{"compound": "low-density amorphous InGaZnO4 (mass density 4.75 g/cm³) containing an O_i defect", "system": "at a site where it rests at charge 0 as a peroxide ion, with O bonded to Ga at 1.94 Å, Zn at 2.21 Å, and O bonded to Ga at 2.05 Å, In at 2.21 Å", "method": "DD-PBE0", "remark": "a learned potential made the glass; not checked against measurements, and a related check on crystals missed; one site in one model; includes a lasting rearrangement of the glass", "(0/2-) thermodynamic transition level below the conduction band edge [eV]": 1.93, "(0/2-) thermodynamic transition level above the valence band edge [eV]": 2.32}